First-principles data

Within r2SCAN+rVV10//rev-vdW-DF2, the reaction HCN* → CN* + H* on Si-terminated ZrSi2(021) (axes c < a < b) (remark: the same calculation in rev-vdW-DF2 missed its lab check; the surface itself rearranges) is found to have an activation barrier from the adsorbed reactant of 1.32 eV and an energy of the transition state relative to the gas-phase reactant of -0.61 eV. the reaction Al(C2H5)2(acac)* → Al(C2H5)(acac)* + C2H5* on Al-terminated RuAl(100) (acac: acetylacetonate) was studied in RPBE//rev-vdW-DF2, where its activation barrier from the adsorbed reactant equals 0.62 eV and its energy of the transition state relative to the gas-phase reactant equals -0.14 eV. the reaction TiCp(NH)Cl* → Ti(HCl)CpN* on N/Ti-terminated TiN(100) was studied in rev-vdW-DF2 (remark: this method missed its lab check; probably too high; only an estimate, as no saddle converged; the top lies below the separated reactants or products), where its activation barrier from the adsorbed reactant equals 2.99 eV. the reaction Ru(PhEt)(chd)* → Ru(cyclo[CH2CHCHCHCHCH])(PhEt)* + H* on Ru(0001) precovered with 7.5 NH per nm² (1.59 nm² cell, PhEt: ethylbenzene, chd: 1,3-cyclohexadiene) was studied in rev-vdW-DF2 (remark: this method missed its lab check on clean surfaces' barriers), where its activation barrier from the adsorbed reactant equals 0.82 eV. MoO2(NH2)Br* dissociation to MoO2(NH)Br* and H* on the Mo/N termination of β-Mo2N(001) was studied in optB88-vdW//rev-vdW-DF2 (remark: the same calculation in rev-vdW-DF2 missed its lab check), where its activation barrier from the adsorbed reactant equals 1.56 eV. the reaction CH3Br* → CH3* + Br* on Mo(321) was studied in rev-vdW-DF2 (remark: this method missed its lab check), where its activation barrier from the adsorbed reactant equals 0.11 eV and its energy of the transition state relative to the gas-phase reactant equals -0.93 eV. the reaction CH3F* → CH3* + F* on Al-terminated Al3Ta(110) was studied in optB88-vdW//rev-vdW-DF2 (remark: the same calculation in rev-vdW-DF2 missed its lab check), where its activation barrier from the adsorbed reactant equals 0.41 eV and its energy of the transition state relative to the gas-phase reactant equals 0.10 eV. the reaction Zn(C2H5)(acac)* → Zn(acac)* + C2H5* on Ir(111) (acac: acetylacetonate) was studied in r2SCAN+rVV10//rev-vdW-DF2 (remark: the same calculation in rev-vdW-DF2 missed its lab check), where its activation barrier from the adsorbed reactant equals 0.18 eV and its energy of the transition state relative to the gas-phase reactant equals -3.11 eV.